First-principles data

At the DFT-PBEsol level, AlInO$_{3}$ (R-3) shows a computed band gap of 2.60 eV.